According to r2SCAN meta-GGA, orthorhombic PtCaBaSi$_{3}$ (space group Fmmm) has a nearest neighbours (Pt–Si) of 2.32 Å, a nearest neighbours (Si–Si) of 2.38 Å, a nearest neighbours (Ca–Si) of 3.32 Å and a nearest neighbours (Ba–Pt) of 3.38 Å.
At the r2SCAN meta-GGA level, tetragonal Pt$_{12}$Rh$_{3}$Mn (space group P4/mmm) shows a nearest neighbours (Rh–Pt) of 2.75 Å, a nearest neighbours (Mn–Pt) of 2.76 Å and a nearest neighbours (Pt–Pt) of 2.76 Å.
At the r2SCAN meta-GGA level, monoclinic TlGaSe$_{2}$O$_{8}$ (space group C2/m) shows a nearest neighbours (Se–O) of 1.62 Å, a nearest neighbours (Ga–O) of 1.94 Å and a nearest neighbours (Tl–O) of 2.92 Å.
According to r2SCAN+rVV10, tetragonal Fr$_{2}$AsCl$_{5}$ (space group I4mm) has a nearest neighbours (As–Cl) of 2.21 Å and a nearest neighbours (Fr–Cl) of 3.61 Å.
At the r2SCAN meta-GGA level, trigonal WVP$_{2}$ (space group P$\bar{3}$m1) shows a nearest neighbours (V–P) of 2.38 Å and a nearest neighbours (W–P) of 2.46 Å.
According to r2SCAN meta-GGA, rhombohedral USc$_{3}$Li$_{3}$Se$_{8}$ (space group R$\bar{3}$m) has a nearest neighbours (Sc–Se) of 2.72 Å, a nearest neighbours (Li–Se) of 2.81 Å and a nearest neighbours (U–Se) of 2.82 Å.
At the r2SCAN+rVV10 level, triclinic C$_{13}$H$_{4}$BF$_{10}$NO$_{2}$S (space group P$\bar{1}$) shows a nearest neighbours (H–N) of 1.03 Å, a nearest neighbours (C–H) of 1.09 Å, a nearest neighbours (C–F) of 1.33 Å, a nearest neighbours (C–C) of 1.38 Å, a nearest neighbours (B–N) of 1.40 Å and a nearest neighbours (O–S) of 1.43 Å.
According to r2SCAN meta-GGA, monoclinic IrRh$_{2}$MnS$_{8}$ (space group P2/m) has a nearest neighbours (Mn–S) of 2.25 Å, a nearest neighbours (Ir–S) of 2.34 Å and a nearest neighbours (Rh–S) of 2.35 Å.
According to r2SCAN meta-GGA, rhombohedral Ir$_{8}$La$_{3}$Ca (space group R3m) has a nearest neighbours (Ir–Ir) of 2.69 Å, a nearest neighbours (La–Ir) of 3.12 Å and a nearest neighbours (Ca–Ir) of 3.15 Å.
At the r2SCAN+rVV10 level, monoclinic TlSbCl$_{4}$ (space group P2$_{1}$/c) shows a nearest neighbours (Sb–Cl) of 2.40 Å and a nearest neighbours (Tl–Cl) of 3.16 Å.
At the r2SCAN meta-GGA level, tetragonal CuFeTi$_{2}$ (space group P4/mmm) shows a nearest neighbours (Ti–Fe) of 2.59 Å and a nearest neighbours (Ti–Cu) of 2.66 Å.
At the r2SCAN meta-GGA level, tetragonal CuPdLaP$_{2}$ (space group I$\bar{4}$m2) shows a nearest neighbours (P–P) of 2.32 Å, a nearest neighbours (Cu–P) of 2.46 Å, a nearest neighbours (Pd–P) of 2.46 Å and a nearest neighbours (La–P) of 3.16 Å.
At the r2SCAN meta-GGA level, rhombohedral Pd$_{2}$Ba$_{3}$ (space group R$\bar{3}$) shows a nearest neighbours (Pd–Pd) of 2.95 Å and a nearest neighbours (Ba–Pd) of 3.25 Å.
At the r2SCAN meta-GGA level, orthorhombic CoNbZr (space group Fddd) shows a nearest neighbours (Co–Co) of 2.56 Å, a nearest neighbours (Nb–Co) of 2.60 Å and a nearest neighbours (Zr–Co) of 2.68 Å.
According to r2SCAN meta-GGA, La3CuO6 (space group P2/m) has a nearest neighbours (Cu–O) of 1.85 Å and a nearest neighbours (La–O) of 2.32 Å.
At the r2SCAN+U level, monoclinic MoKRb$_{2}$O$_{4}$ (space group C2) shows a nearest neighbours (Mo–O) of 1.84 Å, a nearest neighbours (K–O) of 2.61 Å and a nearest neighbours (Rb–O) of 2.76 Å.
At the r2SCAN+rVV10 level, orthorhombic Bi$_{3}$Pd$_{3}$Sr$_{2}$ (space group Immm) shows a nearest neighbours (Pd–Bi) of 2.62 Å, a nearest neighbours (Sr–Pd) of 3.46 Å and a nearest neighbours (Sr–Bi) of 3.47 Å.
According to r2SCAN+U+rVV10, monoclinic MnHClF$_{2}$ (space group P2$_{1}$/m) has a nearest neighbours (H–F) of 0.99 Å, a nearest neighbours (Mn–F) of 2.17 Å and a nearest neighbours (Mn–Cl) of 2.54 Å.
According to r2SCAN meta-GGA, orthorhombic KSnO$_{5}$As (space group Pna2$_{1}$) has a nearest neighbours (As–O) of 1.68 Å, a nearest neighbours (Sn–O) of 1.99 Å and a nearest neighbours (K–O) of 2.73 Å.
According to r2SCAN meta-GGA, tetragonal Zn$_{4}$Au$_{5}$Cu$_{4}$ (space group I4/m) has a nearest neighbours (Cu–Cu) of 2.53 Å and a nearest neighbours (Au–Zn) of 2.58 Å.
At the r2SCAN meta-GGA level, orthorhombic In$_{4}$PtIrBa$_{2}$ (space group Amm2) shows a nearest neighbours (Ir–In) of 2.79 Å, a nearest neighbours (Pt–In) of 2.82 Å, a nearest neighbours (Ba–Ir) of 3.14 Å and a nearest neighbours (Ba–Pt) of 3.19 Å.
According to r2SCAN+rVV10, triclinic C$_{28}$H$_{12}$F$_{4}$I$_{2}$N$_{2}$ (space group P$\bar{1}$) has a nearest neighbours (C–H) of 1.08 Å, a nearest neighbours (C–C) of 1.22 Å, a nearest neighbours (C–N) of 1.32 Å, a nearest neighbours (C–F) of 1.34 Å and a nearest neighbours (C–I) of 2.10 Å.
According to r2SCAN+rVV10, trigonal Ga$_{2}$InKBr$_{8}$ (space group P$\bar{3}$) has a nearest neighbours (Ga–Br) of 2.33 Å, a nearest neighbours (In–Br) of 3.26 Å and a nearest neighbours (K–Br) of 3.83 Å.
At the r2SCAN meta-GGA level, MgZn13 (space group Fm-3c) shows a nearest neighbours (Zn–Zn) of 2.51 Å and a nearest neighbours (Mg–Zn) of 3.49 Å.
At the r2SCAN meta-GGA level, cubic Np$_{3}$YRb$_{4}$O$_{12}$ (space group Im$\bar{3}$m) shows a nearest neighbours (Np–O) of 2.01 Å, a nearest neighbours (Y–O) of 2.29 Å and a nearest neighbours (Rb–O) of 3.04 Å.
According to r2SCAN meta-GGA, tetragonal IrMnKP$_{2}$ (space group I$\bar{4}$m2) has a nearest neighbours (Ir–P) of 2.33 Å, a nearest neighbours (Mn–P) of 2.33 Å and a nearest neighbours (K–P) of 3.40 Å.
According to r2SCAN meta-GGA, CaYPdZn (space group Amm2) has a nearest neighbours (Pd–Zn) of 2.67 Å, a nearest neighbours (Y–Pd) of 2.99 Å and a nearest neighbours (Ca–Zn) of 3.03 Å.
According to r2SCAN meta-GGA, monoclinic V$_{2}$Na$_{4}$O$_{7}$ (space group C2/m) has a nearest neighbours (V–O) of 1.68 Å and a nearest neighbours (Na–O) of 2.21 Å.
According to r2SCAN+rVV10, Rb2NaCeAt6 (space group Fm-3m) has a nearest neighbours (Na–At) of 3.12 Å, a nearest neighbours (Ce–At) of 3.18 Å and a nearest neighbours (Rb–At) of 4.45 Å.
According to r2SCAN+rVV10, TlBBr3 (space group P21/c) has a nearest neighbours (B–B) of 1.70 Å, a nearest neighbours (B–Br) of 2.06 Å and a nearest neighbours (Tl–Br) of 3.37 Å.
According to r2SCAN meta-GGA, orthorhombic RhNiMg$_{2}$P$_{2}$ (space group Ibam) has a nearest neighbours (Ni–P) of 2.32 Å, a nearest neighbours (Rh–P) of 2.44 Å and a nearest neighbours (Mg–P) of 2.59 Å.
According to r2SCAN meta-GGA, orthorhombic GaAuS$_{2}$ (space group Fdd2) has a nearest neighbours (Ga–S) of 2.28 Å and a nearest neighbours (Au–S) of 2.32 Å.